| Crystal | Symmetry | Functional | Result |
|---|---|---|---|
| La2Cu4GaSn3 | P-4m2 | DFT-r2SCAN | worst-axis ρ0λ 23.3 ×10⁻¹⁶ Ω m² |
| AlB2-type hafnium diboride | - | DFT-r2SCAN | worst-axis ρ0λ 23.3 ×10⁻¹⁶ Ω m² |
| ordered Ba1.5Sr1.5Pd2 | Amm2 | DFT-r2SCAN | worst-axis ρ0λ 80.0 ×10⁻¹⁶ Ω m² |
| Co2MoAl | P4/mmm | DFT-r2SCAN | worst-axis ρ0λ 18.8 ×10⁻¹⁶ Ω m² |
| δ-AuSn | P6_3/mmc | DFT-r2SCAN | worst-axis ρ0λ 13.4 ×10⁻¹⁶ Ω m² |
| CaPd6Bi4 | P-6m2 | DFT-r2SCAN | worst-axis ρ0λ 20.1 ×10⁻¹⁶ Ω m² |
| Ba3Pd4Zn7 | C2/m | DFT-r2SCAN | worst-axis ρ0λ 39.7 ×10⁻¹⁶ Ω m² |
| HfTaB3 | Cmcm | DFT-r2SCAN | worst-axis ρ0λ 25.9 ×10⁻¹⁶ Ω m² |
| Ba3CrSb2O9 | P-3m1 | r2SCAN+U | worst-axis ρ0λ 73.8 ×10⁻¹⁶ Ω m²; degree of transport spin polarisation 11 % |
| GdTl | P4/mmm | DFT-r2SCAN | worst-axis ρ0λ 65.1 ×10⁻¹⁶ Ω m² |
| MnNi4Ga3 | R-3m | DFT-r2SCAN | worst-axis ρ0λ 15.9 ×10⁻¹⁶ Ω m²; degree of transport spin polarisation 35 % |
| Hf2Ni2Be15 | R-3m | DFT-r2SCAN | worst-axis ρ0λ 19.5 ×10⁻¹⁶ Ω m² |
| Bi3GeS6 | Cmc21 | r2SCAN+rVV10 | worst-axis ρ0λ 55.3 ×10⁻¹⁶ Ω m² |
| Ti3NiPt2Ga2Al | Amm2 | DFT-r2SCAN | worst-axis ρ0λ 403 ×10⁻¹⁶ Ω m² |
| Sc4AuC2 | Cmcm | DFT-r2SCAN | worst-axis ρ0λ 62.3 ×10⁻¹⁶ Ω m² |
| Y6TeSe2S3 | C2/m | DFT-r2SCAN | worst-axis ρ0λ 65.3 ×10⁻¹⁶ Ω m² |
| WCrRh6 | P4/mmm | DFT-r2SCAN | worst-axis ρ0λ 8.11 ×10⁻¹⁶ Ω m²; degree of transport spin polarisation 4 % |
| LaCu2GaSi | I4mm | DFT-r2SCAN | worst-axis ρ0λ 14.0 ×10⁻¹⁶ Ω m² |
| CaCo2CP | Cmcm | DFT-r2SCAN | worst-axis ρ0λ 27.3 ×10⁻¹⁶ Ω m² |
| Ta3Ir5 | Cmmm | DFT-r2SCAN | worst-axis ρ0λ 17.0 ×10⁻¹⁶ Ω m² |
| MgCu3 | I4/mmm | DFT-r2SCAN | worst-axis ρ0λ 7.80 ×10⁻¹⁶ Ω m² |
| Sc2Ir5Ge | Pbam | DFT-r2SCAN | worst-axis ρ0λ 46.1 ×10⁻¹⁶ Ω m² |
| Rh5Si3 | Pbam | DFT-r2SCAN | worst-axis ρ0λ 29.9 ×10⁻¹⁶ Ω m² |
| Mn2Ni3Ir3 | Pmmm | DFT-r2SCAN | worst-axis ρ0λ 17.3 ×10⁻¹⁶ Ω m²; degree of transport spin polarisation 3 % |
| AlZr4N2S | P-6m2 | DFT-r2SCAN | worst-axis ρ0λ 37.5 ×10⁻¹⁶ Ω m² |
| CoTa2S5 | Cmcm | r2SCAN+rVV10 | worst-axis ρ0λ 519 ×10⁻¹⁶ Ω m² |
| Cr2ZrSbO8 | Cmmm | r2SCAN+U | worst-axis ρ0λ 63.4 ×10⁻¹⁶ Ω m²; degree of transport spin polarisation 100 % |
| CsCdAmTe3 | Cmcm | r2SCAN+rVV10 | worst-axis ρ0λ 547 ×10⁻¹⁶ Ω m²; degree of transport spin polarisation 100 % |
| TiV2Mo | P4/mmm | DFT-r2SCAN | worst-axis ρ0λ 12.4 ×10⁻¹⁶ Ω m² |
| Ti6TaMo2 | C2/m | DFT-r2SCAN | worst-axis ρ0λ 19.9 ×10⁻¹⁶ Ω m² |
| Cu3Au4Al | I4/mmm | DFT-r2SCAN | worst-axis ρ0λ 9.39 ×10⁻¹⁶ Ω m² |
| Sr2Ag3Zn4Al | P-4m2 | DFT-r2SCAN | worst-axis ρ0λ 23.0 ×10⁻¹⁶ Ω m² |